DFT results

When FeN (Fm-3m) is calculated with r2SCAN (remark: not the ground state; doubtful), the largest on-site spin moment is 3.113 μ_B. We ran PBEsol on Co3Ni3Sn4TeS3 (Cm) (-2.4% uniaxial strain along [010]) and found that its atomic volume is 16 A^3/atom. When rhombohedral strontium orthotellurate (R-3) is calculated with PBEsol, the softest optical mode frequency at q = 0 (negative if unstable) is 92.51 1/cm. We ran PBEsol on trigonal Ga2BAl3N6 (P31m) (-1% isotropic strain within the (0001) plane) and found that its orientationally averaged effective hole mass (harmonic average) is 0.609 m_0, its strain energy is 3.362 meV atom⁻¹ and its average in-plane stress (tensile positive) is -5.319 GPa. When Ni2AuAlSb2 (R3m) (-3.6% biaxial strain in the (0001) plane, other dimensions held) is calculated with PBEsol, the mean distance to the closest neighbouring atom is 2.480 angstrom, the shortest Sb–neighbor distance in the first coordination shell is 2.433 angstrom and the longest Sb–X distance (X = first-shell neighbor) is 2.943 angstrom. When monoclinic NbTiN2 (P2/m) is calculated with PBEsol, the density of states within about 0.4 eV of the Fermi energy is 0.431 states/eV per atom. When hexagonal ReTaS4 (P-6m2) is calculated with PBE, the density of states within about 0.2 eV of the Fermi energy is 0.725 states/eV per atom. We ran PBEsol on orthorhombic Co3Ag (Pmmm) (keeping the FeCo3 lattice) and found that its density of states within about 0.2 eV of the Fermi energy is 0.974 states/eV per atom, its Fermi velocity averaged over the Fermi surface is 3.062 10⁵ m/s, its spin polarization P close to the Fermi level is -70.36 %, its largest on-site spin moment is 1.550 μ_B, its polarization-averaged intraband plasma energy is 6.371 eV and its product of resistivity and electron mean free path, averaged over directions is 6.455 10⁻¹⁶ Ω m². In experiments on LaB6 (Pm-3m), the bulk modulus is 170 GPa (200 K, from elastic constants). We ran MACE-MPA-0 (machine-learned potential) on cubic lanthanum hexaboride (Pm-3m) and found that its compression modulus is 202 GPa. We ran PBE on LaCo4P12 (Im-3) and found that its atomic volume is 14 A^3/atom. When monoclinic InNa5S4 (P21/m) (+1.5% isotropic strain within the (010) plane) is calculated with PBE0@PBE, the theoretical VBM–CBM gap is 3.7 eV. We ran r2SCAN on cubic tin(IV) nitride (I-43d) (remark: doubtful: it includes the strain energy of another functional's geometry) and found that its E_form is 0.2 eV/atom. We ran r2SCAN on Zr2Ag (I4/mmm) and found that its density of states within about 0.2 eV of the Fermi energy is 0.531 states/eV per atom and its Fermi velocity averaged over the Fermi surface is 4.369 10⁵ m/s. We ran SevenNet-l3i5 (machine-learned potential) on hexagonal Al2CuTlO4 (P-6m2) and found that its compression modulus is 144 GPa. We ran MACE-MPA-0 (machine-learned potential) on an isolated sheet of SnNb3Se2S6 (under an in-plane biaxial strain of +6%) and found that its strain energy is 43.33 meV atom⁻¹ and its mean in-plane 2D stress (positive = tensile) is 2.677 N/m. When monoclinic ordered Al0.5In0.5N (P2/m) (P2/m ordering, 67% unlike pairs) is calculated with PBEsol+D3 (remark: doubtful: it includes the strain energy of another functional's geometry), the E_form is -0.6 eV/atom. When W4S7Se (Pm) is calculated with GFN1-xTB (tight binding), the atomic volume is 17 A^3/atom. We ran PET-MAD-S 1.6 (machine-learned potential) on an isolated sheet of gold monobromide (in-plane uniaxial ε = +6%, ⊥ shortest lattice translation, other dimensions kept constant) and found that its strain energy is 5.573 meV atom⁻¹ and its uniaxial stress (tension positive) is 0.572 N/m. When zinc-blende gallium bismuthide is calculated with r2SCAN, the mass per unit volume is 7.217 g/cm³, the mean distance to the closest neighbouring atom is 2.751 angstrom, the unit-cell parameter a is 6.354 angstrom and the mean bond length between the Bi site and its 4 nearest neighbours is 2.751 angstrom. When rhombohedral AlInPSb (R3m) (-1% isotropic strain within the (0001) plane) is calculated with SevenNet-l3i5 (machine-learned potential), the softest optical mode frequency at q = 0 (negative if unstable) is 62.81 1/cm. We ran LDA on monoclinic LiNaAs2Se4 (Cm) (+1% [010] uniaxial strain) and found that its orientationally averaged effective hole mass (harmonic average) is 0.470 m_0. When CuNiVO4 (Cmcm) is calculated with r2SCAN, the largest on-site spin moment is 1.650 μ_B. When trigonal ordered HgS0.5Te0.5 (P3m1) (+1% isotropic strain within the (0001) plane) is calculated with AM05, the strain energy is 1.380 meV atom⁻¹ and the average in-plane stress (tensile positive) is 0.738 GPa. We ran optB88-vdW on C11b PdTi2 and found that its E_form is -0.5 eV/atom. When AuZr2 (I4/mmm) is calculated with SevenNet-0 (machine-learned potential) (remark: without LO-TO splitting), the highest Γ-point phonon frequency is 191 1/cm. When BaSrHfSnO6 (F-43m) (+1.5% uniaxial strain along [110], other dimensions held) is calculated with PET-OMat-S (machine-learned potential), the strain energy is 2.670 meV atom⁻¹ and the tension-positive uniaxial stress is 3.886 GPa. We ran GLLB-SC on Ba2CaWO6 (I4/m) (+2.4% biaxial strain in the (110) plane, other dimensions held) (remark: doubtful) and found that its effective mass of electrons is 1.30 m_0. When monoclinic Pt2Sn2S7Se (Cm) is calculated with rSCAN, the orientationally averaged effective hole mass (harmonic average) is 0.754 m_0. We ran PBEsol on orthorhombic aluminium tantalate (Pbcn) (+0.8% isotropic strain within the (010) plane) (remark: without LO-TO splitting) and found that its highest Γ-point phonon frequency is 840 1/cm. When tetragonal Al2AgCo (P4/mmm) is calculated with PET-OMat-S (machine-learned potential) (remark: without LO-TO splitting), the highest Γ-point phonon frequency is 321 1/cm. We ran PBEsol on monoclinic Ni2NbSc (Pm) (uniaxially strained by +2.4% along [100], zero transverse strain) and found that its mean distance to the closest neighbouring atom is 2.591 angstrom, its shortest Sc–neighbor distance in the first coordination shell is 2.595 angstrom and its longest Sc–X distance (X = first-shell neighbor) is 2.691 angstrom. When monoclinic GeSiN2O (Cm) (-1% isotropic strain within the (001) plane) is calculated with PBEsol, the unit-cell parameter a is 5.580 angstrom, the lattice parameter b is 9.020 angstrom, the length of lattice vector c is 5.005 angstrom, the mass per unit volume is 3.816 g/cm³, the mean distance to the closest neighbouring atom is 1.708 angstrom and the shortest N–neighbor distance in the first coordination shell is 1.718 angstrom.